According to DFT-HSE06, half-Heusler MgPtSb ((110) plane strained biaxially by -0.5%) (remark: without LO-TO splitting) has a maximum zone-center phonon frequency (no LO-TO splitting) of 246 cm⁻¹.

At the r2SCAN+D3(BJ) level, LaYCu2O4 in P-3m1, trigonal (remark: without LO-TO splitting) shows a maximum zone-center phonon frequency (no LO-TO splitting) of 728 cm⁻¹.